Computed values

CoNbTi2, (110) film, roughly 8 angstroms thick, using the ordered phase's crystallographic axes by DFT (PBEsol) => D(E) averaged from about 0.2 eV below to about 0.2 eV above E_F 1.046 states/eV per atom
Au5Pd4, (001) film, ~12 Å thick ({100} of the parent cubic lattice), outermost Au replaced by Ag by HSE12 => calculated band-gap energy 0.00 eV
orthorhombic MnMg3O4 [Cmmm], neutral magnesium vacancy (VMg) (site 2 of 2), 32-atom supercell, elemental reference states by r2SCAN meta-GGA (remark: doubtful) => defect formation energy 4.03 eV
trigonal SnIr [P-3m1] by DFT-LDA => D(E) averaged from about 0.4 eV below to about 0.4 eV above E_F 0.436 states/eV per atom
tetragonal Al2ZnNi2 [P4/mbm], lithium substitutional on zinc (LiZn), x_Li = 12.5% by DFT (PBEsol) => D(E) averaged from about 0.4 eV below to about 0.4 eV above E_F 0.281 states/eV per atom
hexagonal Ni8PdAgSr2 [P-6m2] by DFT (PBEsol) => volume 15.0 Å³/atom
monoclinic OsMgO4 [P2/c] by r2SCAN meta-GGA => D(E) averaged from about 0.4 eV below to about 0.4 eV above E_F 0.558 states/eV per atom
hexagonal Al3Ti4(0001) slab [P63/m], 9.0 Å thick by HSE06 hybrid DFT => calculated band-gap energy 0.00 eV
cubic CuBa2PoO6 [Fm-3m], phosphorus substitutional on polonium (PPo), 1/4 substitution by r2SCAN meta-GGA => D(E) averaged from about 0.4 eV below to about 0.4 eV above E_F 0.438 states/eV per atom
tetragonal NiLaCa2Ba [P4/mmm], neutral lanthanum-on-barium antisite defect (LaBa), 30 atoms/cell by DFT (PBEsol) => D(E) averaged from about 0.4 eV below to about 0.4 eV above E_F 1.032 states/eV per atom
rhombohedral PtRb4As2 [R-3m] by rev-vdW-DF2 => D(E) averaged from about 0.4 eV below to about 0.4 eV above E_F 0.673 states/eV per atom
monoclinic CdCaC4N4S4 [C2] by r2SCAN meta-GGA (remark: doubtful) => electron band mass 1.73 mₑ
orthorhombic PtCaH4 [Immm] by r2SCAN+rVV10+SOC => volume 10.6 Å³/atom
rhombohedral Nb3HfO6 [R-3], selenium substitutional on oxygen (SeO) (3-fold site), 1/24 substitution by HSE06 hybrid DFT (remark: doubtful: two programs disagree under PBEsol) => energy of substitution 4.63 eV
orthorhombic InAg3Mg2 [Cmmm], neutral silver vacancy (VAg) (next to 6 Ag, 3 In and 5 Mg), 36 atoms/cell by DFT (PBEsol) => D(E) averaged from about 0.4 eV below to about 0.4 eV above E_F 0.246 states/eV per atom
tetragonal Pd9MnTi2 [P4/mmm], magnesium substitutional on manganese (MgMn), 1/4 substitution by DFT (PBEsol) => D(E) averaged from about 0.4 eV below to about 0.4 eV above E_F 0.577 states/eV per atom, spin polarization near the Fermi level 11.22 %, net μ_spin per cell 12.39 μ_B, maximum site-projected spin moment 3.948 μ_B